Calculated properties

Crystal  Space group  Functional  Remark  Maximum zone-center phonon frequency (no LO-TO splitting) [cm^-1]
AgNiAsBr  R3m, No. 160  PET-OMat-S (machine-learned potential)  without LO-TO splitting  218
InAl5P6  Cm  PET-OMAD-S (machine-learned potential)  without LO-TO splitting  448
RbAsTe$_{2}$  P4/mbm, No. 127  PET-MAD-S 1.6 (machine-learned potential)  without LO-TO splitting  181
Si3C5  P-43m  Tersoff (force field)  without LO-TO splitting  2154